DFT results

Q: What does r2SCAN+rVV10 give for CaBa2Te2 [P4/mbm]?
A: The Ba-5d N(E_F) per eV per Ba atom is 0.22, the Ca-3d N(E_F) per eV per Ca atom is 0.081, the Te-5s N(E_F) per eV per Te atom is 0.002 and the Te-5p N(E_F) per eV per Te atom is 0.013.

Task: estimate the r2SCAN+U result for CaMnGe2O7 [C2].
Answer: opposite-spin valence band edge below the VBM 0.04 eV and conduction band edge splitting ΔE_c between spin channels 1.52 eV

Task: estimate the DFT-r2SCAN result for IrLi2Na3O6 [C2/m].
Answer: shortest Ir–O distance 1.90 Å, shortest Li–O distance 2.12 Å and shortest Na–O distance 2.27 Å

Q: What does DFT-r2SCAN give for GaIn6Ag10 [P-31m]?
A: The gallium 4s occupation number per atom is 1.3, the occupied Ga 4s band centre relative to E_F is -5.64 eV, the gallium 4p occupation number per atom is 2.1 and the occupied Ga 4p band centre relative to E_F is -3.54 eV.

Task: estimate the DFT-r2SCAN result for Sn4Al2Ba3 [C2/m].
Answer: C_abs/V of a small sphere in water (400–700 nm) 10 μm²/μm³ and C_abs/V of a small sphere in water (700–1350 nm) 3.3 μm²/μm³

Task: estimate the r2SCAN+U result for CuFeCrO4 [P4122].
Answer: E_hull 59 meV atom⁻¹ and volumetric mass density 5.38 g/cm³

Q: What does DFT-r2SCAN give for TcMg2NaN4 [Pmn21]?
A: The ratio of bulk to shear moduli (K/G) is 2.19, the longitudinal sound velocity v_L is 6.78 km/s, the sound velocity v_T (shear mode) is 3.61 km/s, the average sound speed v_avg is 4.03 km/s, the T_D is 504 K and the glass limit of κ_lat is 1.4 W/mK.

Q: What does DFT-r2SCAN give for Co2Ba2P2N [C2/m]?
A: The average QTAIM charge of Ba is 1.29 e, the average QTAIM charge of Co is 0.41 e, the average QTAIM charge of P is -1.04 e and the average QTAIM charge of N is -1.32 e.

Task: estimate the DFT-r2SCAN result for NiTiP [Pnma].
Answer: C_abs/V of a small sphere in water (400–700 nm) 13 μm²/μm³ and C_abs/V of a small sphere in water (700–1350 nm) 4.5 μm²/μm³

Q: What does DFT-r2SCAN give for PdCuAu5 [Cmmm]?
A: The spectral reflectance R(λ) at 450 nm is 53 %, the spectral reflectance R(λ) at 550 nm is 60 %, the spectral reflectance R(λ) at 633 nm is 63 % and the spectral reflectance R(λ) at 650 nm is 64 %.

Task: estimate the DFT-r2SCAN result for LiMoO6P [Pbcn].
Answer: electron effective mass m* 4.20 m_0

Q: What does DFT-r2SCAN give for Ni5SnAs2 [Immm]?
A: The shortest Ni–As distance is 2.32 Å and the shortest Ni–Sn distance is 2.60 Å.

Q: What does r2SCAN+U shifted to the HSE06 gap give for CoNa4O3 [Cc]?
A: The absorption threshold for vertical transitions at α = 1 μm⁻¹ is 2.92 eV, the theoretical offset of the absorption onset above the band gap is 0.16 eV, the absorption threshold for vertical transitions at α = 10 μm⁻¹ is 4.30 eV, the direct absorption coefficient at 589 nm is 0.00 per μm and the ideal solar cell efficiency for a 0.5 μm thick absorber with direct absorption only is 5.3 %.

Q: What does DFT-r2SCAN give for Pu2AgO8 [C2/m]?
A: The E_hull is 169 meV atom⁻¹, the cohesive energy of the solid is 4.74 eV atom⁻¹, the volumetric mass density is 7.45 g/cm³ and the energy of formation including the spin-orbit interaction is -1.900 eV atom⁻¹.

Task: estimate the DFT-r2SCAN result for Ga3Mg5 [I4/mcm].
Answer: C_abs/V of a small sphere in water (400–700 nm) 9.8 μm²/μm³ and C_abs/V of a small sphere in water (700–1350 nm) 2.1 μm²/μm³

Task: estimate the r2SCAN shifted to the HSE06 gap result for AlCa3N3 [P21/c].
Answer: absorption threshold for vertical transitions at α = 1 μm⁻¹ 3.86 eV, theoretical offset of the absorption onset above the band gap 0.22 eV, absorption threshold for vertical transitions at α = 10 μm⁻¹ 3.97 eV, direct absorption coefficient at 589 nm 0.00 per μm and ideal solar cell efficiency for a 0.5 μm thick absorber with direct absorption only 0.2 %